Calculated properties

harmonic transition-state theory on rev-vdW-DF2 predicts that the dissociation of adsorbed C$_2$H$_5$ into adsorbed CH$_3$CH and H on Mo(110) (remark: this method missed its lab check on barriers) has a log10(k$_f$/s⁻¹) at 200 °C of 8.4, a log10(k$_f$/s⁻¹) at 300 °C of 9.3, a log10(k$_f$/s⁻¹) at 400 °C of 9.9 and a log10 k$_b$ (s⁻¹ per site, unit coverages) at 300 °C of 5.1.
harmonic transition-state theory on rev-vdW-DF2 predicts that the dissociation of adsorbed CCC(C)O into adsorbed CCCC and O on Ru(10$\bar{1}$1) (remark: this method missed its lab check on barriers) has a log10(k$_f$/s⁻¹) at 200 °C of -0.4, a log10(k$_f$/s⁻¹) at 300 °C of 1.8, a log10(k$_f$/s⁻¹) at 400 °C of 3.3 and a log10 k$_b$ (s⁻¹ per site, unit coverages) at 300 °C of -2.4.
harmonic transition-state theory on RPBE//rev-vdW-DF2 gives the reaction (MeCp)* → cyclo[C(CH2)CHCHCHCH]* + H* on Rh(111) a log10(k$_f$/s⁻¹) at 200 °C of 8.4, a log10(k$_f$/s⁻¹) at 300 °C of 9.3, a log10(k$_f$/s⁻¹) at 400 °C of 9.8 and a log10 k$_b$ (s⁻¹ per site, unit coverages) at 300 °C of 6.9.
harmonic transition-state theory on optB88-vdW//rev-vdW-DF2 gives the dissociation of adsorbed Ir(CH$_2$CHCH$_2$) into adsorbed Ir(CH$_2$CCH$_2$) and H on Ir(111) (remark: the same calculation in rev-vdW-DF2 missed its lab check on barriers) a log10(k$_f$/s⁻¹) at 200 °C of 2.0, a log10(k$_f$/s⁻¹) at 300 °C of 3.8, a log10(k$_f$/s⁻¹) at 400 °C of 5.0 and a log10 k$_b$ (s⁻¹ per site, unit coverages) at 300 °C of 7.0.